Computed values

With r2SCAN+rVV10, we obtain for the reaction O-Y(C5H5)2* + H2O → O-Y(C5H5)(OH)* + CpH (co-reactant's ligand exchange; following O-H* + YCp3 → O-Y(C5H5)2* + CpH; the grafted Y is bonded to one O and one OH of the surface) on α-cristobalite SiO2(101) slab with 4.9 single Si–OH groups per square nanometer of surface (1.63 nm² supercell) (remark: this method missed its lab check on barriers) an activation barrier (from the adsorbed state) of 1.00 eV, a transition-state energy (relative to the separated reactants) of -0.04 eV and a reverse barrier (from the adsorbed products) of 0.29 eV.